When an O atom (bonded to 3 Ga; 2.71 Å from the defect) at an O vacancy holding one H (charge -1; as H on metal; the missing O was bonded to 1 In, 1 Ga and 1 Zn; nearest metals Ga at 1.8 Å, Zn at 1.9 Å, In at 2.6 Å, Ga at 2.8 Å and Ga at 3.4 Å) in amorphous InGaZnO4 with a low mass density of 5.53 g cm⁻³ is calculated with LAK on r2SCAN geometries (remark: such values missed their lab check; a learned potential made the glass; metals trap two of the electrons, and in HSE06 such forms are almost never as stable as charge +1), the ¹⁷O quadrupolar coupling constant C_Q is 4.79 MHz.